First-principles data

HISS predicts that rhombohedral SnGe<sub>5</sub>Si<sub>8</sub> (#160) has a density of states within about 0.4 eV of the Fermi level of 0.033 states/eV per atom.
TM gives trigonal TiTa<sub>2</sub>Mo<sub>6</sub> (#162) a density of states within about 0.4 eV of the Fermi level of 0.710 states/eV per atom.
HSE12 predicts that a Ti<sub>Ga</sub><sup>0</sup> center (next to 4 Ga, 1 Hf and 7 Ti) in orthorhombic HfTi<sub>5</sub>Ga<sub>6</sub> (#71) (cell size N<sub>atoms</sub> = 36) has a density of states within about 0.4 eV of the Fermi level of 0.491 states/eV per atom.
HSE06 predicts that a neutral Ga-on-Sc antisite in Sc6Ga2O (Fm-3m) (36-atom cell) has a density of states within about 0.4 eV of the Fermi level of 0.755 states/eV per atom.
HSE12s predicts that a neutral Ba vacancy (next to 4 Ir and 4 Sn) in Ba2Ir2SnSi (P4mm) (24-atom cell) has a density of states within about 0.4 eV of the Fermi level of 0.467 states/eV per atom.
PBEsol predicts that a v<sub>Ni</sub><sup>0</sup> center (site 2 of 4) in orthorhombic La<sub>2</sub>Ni<sub>9</sub>Si (#65) (cell size N<sub>atoms</sub> = 36) has a density of states within about 0.4 eV of the Fermi level of 0.932 states/eV per atom.
PBEsol gives Si substituting for Ge in V7Ge (Pm-3) (1 in 4) a density of states within about 0.4 eV of the Fermi level of 1.022 states/eV per atom.
HSE12s predicts that a Te<sub>P</sub> center (4-fold site) in tetragonal Y<sub>2</sub>Ir<sub>4</sub>CuP<sub>3</sub> (#115) (1 of 12 replaced) (remark: doubtful: the average over energy may be far from the value at the Fermi level itself, and can even change the other way) has a density of states within about 0.4 eV of the Fermi level of 0.241 states/eV per atom.
r²SCAN+rVV10 gives orthorhombic Sc<sub>5</sub>ZrRh<sub>6</sub> (#65) a density of states within about 0.4 eV of the Fermi level of 0.468 states/eV per atom.
r²SCAN+D3(BJ) gives Y4In2O (I4/mmm) a density of states within about 0.4 eV of the Fermi level of 0.475 states/eV per atom.
r²SCAN+rVV10 gives rhombohedral CoCu<sub>2</sub>Al<sub>4</sub> (#166) a density of states within about 0.4 eV of the Fermi level of 0.391 states/eV per atom, a spin polarisation near the Fermi level of -25.22 % and a largest spin moment on one atom of 1.105 μB.
r2SCAN gives La2Pd3TiGe4 (P-4m2) a density of states within about 0.4 eV of the Fermi level of 0.459 states/eV per atom.